Computed values

[r²SCAN] (101) symmetric tilt grain boundary about the [010] axis in θ-CuAl2, with Zn replacing Cu, solute coverage 1.08 atoms/nm² (remark: not checked against measurements; a lower structure of the clean boundary exists; the solute's site lies off the boundary plane): E_seg (best site, relative to the matching site in bulk CuAl2, negative if bound) = -0.02 eV
[HSE06 on r2SCAN geometries] In-Ga-Zn oxide (amorphous, 2:2:1 metal atomic ratio), O atom (bonded to 3 In and 1 Zn; 3.16 Å from the defect) at interstitial H (charge +1; as a hydroxyl; nearest metals Ga at 2.4 Å, In at 2.6 Å, In at 2.7 Å, In at 3.0 Å and Ga at 3.3 Å) (remark: such values missed their lab check; a learned potential made the glass; includes a lasting rearrangement of the glass): C_Q(¹⁷O) = -3.04 MHz
[transition-state theory on r2SCAN+rVV10] pristine Ru(0001), (cyclopentadienyl)tris(dimethylamido)hafnium adsorbed on a full inhibitor layer of butylamine (bound by BuNH2 → C4H10N* + ½ H2; 2.5 per nm²), 1.57 nm² surface unit cell, gas-phase pressure of 10 Pa (remark: not checked against measurements; with estimated vibrations): log10 of the equilibrium site occupancy (fraction of sites) by the intact molecule at 250 °C, neglecting reactions = -7.6
[r2SCAN-D4/SMD//B3LYP-D4 with 12 explicit outer waters] acid dissociation [Ge(HO2)(OH)3(H2O)] ⇌ [Ge(HO2)(OH)4]⁻ + H⁺ in water, ligand, in any protonation state: peroxide (remark: the same calculation in ωB97M-V/SMD missed its lab check; the method's mean absolute error on like measurements is 2.6 log units): acid ionization constant (pK_a) at 25 °C = 3.0
[transition-state theory on PBE0-D3(BJ)] the gas-phase reaction GeH4 → GeH2 + H2 (remark: not checked against measurements): log10 of the high-pressure-limit unimolecular rate constant k∞ in s⁻¹ at 200 °C = -7.8, log10 of the high-pressure-limit unimolecular rate constant k∞ in s⁻¹ at 300 °C = -3.9, log10 of the high-pressure-limit unimolecular rate constant k∞ in s⁻¹ at 400 °C = -1.1
[r2SCAN on r2SCAN+rVV10 geometries] a-Al2O3 with F coverage of 7.2 nm⁻², surface Al atom (bonded to F and 3 O, and to C of the adsorbate; 1.4 Å below the adsorbate-free surface's top heavy atom) beside intact adsorbed AlMe3, 0.90 nm⁻² coverage (remark: one small patch, and a learned potential made the glass; the surface is metastable, as it has a lower form; partly dissociated, with a bond stretched by over 18%; at best metastable, as a reacted form is lower; a bond of the surface opens): Bader charge on Al in the ground state = 2.48 e, Bader charge of Al with the core hole (hole charge included) = 2.80 e
[LAK on r2SCAN geometries] In-Ga-Zn oxide (amorphous, 2:1:1 metal atomic ratio), In atom (neighbours O at 2.07, 2.08, 2.11, 2.16 and 2.24 Å; nearest metal Zn at 3.12 Å; 3.38 Å from the defect) at interstitial H (charge 0; as H on metal; nearest metals In at 1.9 Å, Ga at 2.5 Å, In at 3.0 Å, Zn at 3.2 Å and In at 3.3 Å) (remark: a learned potential made the glass; the structure isn't a minimum in HSE06; the isotropic part lacks core polarization; this form is never the stable one in HSE06): ¹¹⁵In isotropic hyperfine coupling constant = -53.2 MHz, ¹¹⁵In A-tensor principal value (smallest by absolute value) = -52.6 MHz, second-strongest principal hyperfine coupling to the indium-115 nucleus = -53.1 MHz, ¹¹⁵In hyperfine coupling tensor principal component (largest in magnitude) = -53.9 MHz
[B2GP-PLYP-D3(BJ)//ωB97X-D3(BJ)] gas-phase dissociative ionization e⁻ + 4-MeOC6H4NH2 → C7H7O (SMILES COc1cc[c]cc1) + NH2⁺ + 2 e⁻, parent molecule: 4-methoxyaniline (remark: this method's mean absolute error is over its lab check's limit): thermochemical threshold at 0 K = 15.49 eV